r²SCAN+rVV10 run on Zn2HgSeS2 in Cmc21 finished: calculated E_g^dir = 1.28 eV
r²SCAN+U run on CrScSbO6 in Cc finished: calculated E_g^dir = 0.79 eV
HSE06 run on LiKTe in P4/nmm finished: calculated E_g^dir = 3.28 eV, calculated band gap with SOC = 3.01 eV
HSE06 run on Al2Ba3P4 in C2/c finished: calculated E_g^dir = 1.79 eV
HSE06 run on CaNaAsO4 in Pnma finished: calculated E_g^dir = 5.71 eV, calculated band gap with SOC = 5.71 eV
HSE06 run on BiRuTe in P21/c finished: calculated E_g^dir = 1.03 eV
HSE06 run on Hg2CuBSe4 in I-42m finished: calculated E_g^dir = 0.85 eV, calculated band gap with SOC = 0.74 eV
HSE06 run on BeZnSe2 in P-4m2 finished: calculated E_g^dir = 3.50 eV
HSE06 run on Ba2SiTe4 in P21 finished: calculated E_g^dir = 2.01 eV, calculated band gap with SOC = 1.75 eV
HSE06 run on VPrSrO4 in I4mm (remark: 4f levels left out) finished: calculated E_g^dir = 1.93 eV
HSEsol run on GaP finished: calculated E_g^dir = 2.84 eV, calculated band gap with SOC = 2.10 eV, theoretical density = 4.19 g/cm3, energy relative to competing phases = -427 meV/atom; vs experiment: smallest direct gap = 2.74 eV (approximate), band gap = 2.25 eV (p-type), density = 4.13 g/cm³ (zincblende, 300 K)
HSE06+D3 run on SrSeO4 in P21/c finished: calculated E_g^dir = 6.20 eV, theoretical density = 4.49 g/cm3, energy relative to competing phases = -135 meV/atom; vs experiment: density = 4.23 g/cm³ (monoclinic)